Computed values

Ir(CH3C(O)CHC(CH2)O)(acac) adsorbed on Si-terminated IrSi(011) (axes b < a < c) (acac: acetylacetonate) was studied in r²SCAN+rVV10//rev-vdW-DF2 (remark: the same calculation in rev-vdW-DF2 missed its lab check), where its formation energy w.r.t. Ir(s) + CH4(g) + H2O(g) + H2(g) equals 9.54 eV.
Within r²SCAN ΔSCF on r²SCAN+rVV10 geometries, an O atom (in O2; bonded to O, and to Si of the surface) of reacted O2 (turned into CH3O2 (with CH3 from the slab, on Si)) on α-cristobalite-type SiO2(101) with 4.9 CH3/nm² attached to surface silicon atoms (surface coverage 0.61 nm⁻²) (remark: its lab check passed, but had no case like this; other products may be lower) is found to have an O 1s binding energy (referenced to the vacuum level of the adsorbate-free surface, calibrated to one measured line) of 537.96 eV, an oxygen 1s core-electron binding energy shift (ΔCEBE) from the same level in the substrate of 1.14 eV, an initial-state contribution to the O 1s core-level shift relative to the substrate peak of 1.41 eV and an O 1s core-level shift from the substrate line (final-state part only) of -0.27 eV.
the aqueous oxidation of the Si-Si bond of Si(SiH3)(OH)2-SiH3 (a cluster model of silicon) by H2O2 with HF (3 further explicit waters, etchant at 1 mol/L, its parts already together, multistep oxidation) was studied in r²SCAN-D4/SMD//B3LYP-D4 (remark: this method missed its lab check), where its Gibbs free energy of association of the separated reactants into the reactant complex at 25 °C equals 10.0 kJ mol⁻¹, its first transition-state free energy with respect to infinitely separated reactants (silicon–oxygen bond formation and hydrogen transfer, 25 °C) equals 60.1 kJ mol⁻¹, its ΔG(INT) vs. separated reactants (adduct, 25 °C) equals 54.1 kJ mol⁻¹, its relative Gibbs energy of TS2 at 25 °C (forming Si–O, breaking Si–Si and O–O, 2 H transfers, separated reactants = 0) equals 42.3 kJ mol⁻¹ and its product-complex free energy at 25 °C, referenced to the free reactants equals -535.3 kJ mol⁻¹.
the gas-phase DEA pathway of SiCl2(NH2)2 with SiCl2(NH2)⁻ as the ionic fragment and NH2 as the neutral fragment was studied in CCSD(T)//ωB97X-D3(BJ) (remark: not checked against measurements), where its thermochemical threshold E_th(0 K) equals 2.53 eV.
The band of the O-H stretch of hydrogen-bonded OH bonded to two Al (one mode per cell) at the reacting site before the step O-H* + SiMe3(NMe2) → O-SiMe3* + HNMe2 on (0001)-oriented α-Al2O3 with a hydroxylated surface (15.3 bridging OH sites/nm²) (cell area 1.4 nm²) was studied in rev-vdW-DF2, where its average bond length for the stretching mode equals 0.986 Å.
Within r²SCAN ΔSCF on r²SCAN+rVV10 geometries, a surface Al atom (bonded to 4 N, and to Ga of the adsorbate; 1.0 Å below the adsorbate-free surface's top heavy atom) beside reacted GaMe3 (split into CH3Ga (on Al and N) and 2 × CH3 (on Al)) on clean AlN(10-10) slab (surface coverage 1.08 nm⁻²) (remark: its lab check passed, but had no case like this; its calibration, in a metal, may not carry over; other products may be lower) is found to have an Al 2p3/2 binding energy (referenced to the vacuum level of the adsorbate-free surface, calibrated to one measured line) of 77.56 eV.
Within LAK on r²SCAN geometries, an In atom (neighbours O at 2.02, 2.05, 2.06 and 2.14 Å; nearest metal Zn at 3.15 Å; 2.72 Å from the defect) at interstitial H (charge 0; as H on metal; nearest metals Zn at 1.8 Å, In at 2.4 Å, Zn at 2.6 Å, In at 2.7 Å and Zn at 2.8 Å) in low-density amorphous InGaZnO4 (5.24 g/cm³) (remark: a learned potential made the glass; the structure isn't a minimum in HSE06; this form is never the stable one in HSE06) is found to have a s-like net spin within the atom's PAW radius of -0.004 electrons, a p component of the local spin magnetization in the PAW sphere of -0.005 electrons and an on-site d spin population (PAW sphere) of -0.001 electrons.
Within B3LYP-D4/C-PCM with no outer waters, aqueous [ZnCl2(H2O)2] (tetrahedral, singlet) is found to have a d(O–H) of the most positively charged hydrogen of 0.973 Å, a zero point energy E_ZP of 134.1 kJ mol⁻¹ and a ligancy of Zn of 4.